First-principles data

According to r²SCAN, FrH2AsO4 (Fdd2) has a hole effective mass along [010] of 7.2 m0, a mh* (∥ c) of 9.9 m0 and a hole mass along the a-axis of 21 m0.
According to r2SCAN+rVV10, FrAuNpTe3 (Cmcm) has a hole mass along the a-axis of 0.49 m0 and a mh* (∥ c) of 2.6 m0.
According to r²SCAN, europium(II) tungstate (EuWO4) (I4_1/a) has a hole effective mass in the ab plane of 32 m0.
At the r2SCAN+U level, V3Si2O8 (Pc) shows a mh* (∥ c) of 2.3 m0.
According to r²SCAN, SrBi15Ti12O48 (P1) has a hole effective mass mh* at 2° from [010] of 1.4 m0 and an effective mass of holes at 3° to the a-axis of 4.9 m0.
According to r²SCAN, K3LiPu2O6 (C2/m) has an effective mass of holes at 7° to the a-axis of 15 m0.
At the r²SCAN level, CaMgSe2 (P4/mmm) shows a hole effective mass in the ab plane of 0.82 m0 and a mh* (∥ c) of 0.93 m0.
According to r2SCAN+rVV10, Sr5Se7 (P-1) has an effective mass of holes in a direction inclined at 12° to [1−11] of 1.3 m0, an effective mass of holes at 16° to the a-axis of 1.6 m0 and an effective mass of holes in a direction inclined at 18° to [1−1−1] of 2.7 m0.
According to r²SCAN, BaZn2(PO4)2 (R-3) has a hole effective mass in the ab plane of 2.2 m0 and a mh* (∥ c) of 9.9 m0.
At the r²SCAN level, BaPb2HgF8 (Pmmm) shows a hole effective mass along [010] of 2.8 m0, a mh* (∥ c) of 4.1 m0 and a hole mass along the a-axis of 5.8 m0.
At the r2SCAN+rVV10 level, RbPbYO3 (P21/m) shows an effective mass of holes in a direction inclined at 16° to [101] of 1.4 m0, a hole effective mass along [010] of 4.7 m0 and an effective mass of holes at 21° to the a-axis of 6.2 m0.
At the r²SCAN level, K4Nb2Si8O23 (P-1) shows a hole effective mass mh* at 7° from [010] of 8.0 m0 and an effective mass of holes in a direction inclined at 17° to [101] of 28 m0.
According to r2SCAN+U+rVV10, RbSn2VF8 (P-1) has an effective mass of holes in a direction inclined at 21° to [111] of 3.7 m0, a hole effective mass at 3° from the c axis of 4.9 m0 and an effective mass of holes in a direction inclined at 21° to [1−10] of 38 m0.
At the r2SCAN+U level, Mn6(PO4)4·H2O (Cc) shows a hole effective mass along [010] of 5.6 m0 and a hole effective mass at 5 degrees from the direction perpendicular to the bc plane of 15 m0.
At the r2SCAN+rVV10 level, C15H9BrN2O3S (P-1) shows an effective mass of holes at 5° to the a-axis of 3.3 m0 and a hole effective mass at 12° from the normal to the ac plane of 8.5 m0.
At the r2SCAN+U level, TlNiAsO4 (R-3) shows a hole effective mass in the ab plane of 5.9 m0 and a mh* (∥ c) of 4.3 m0.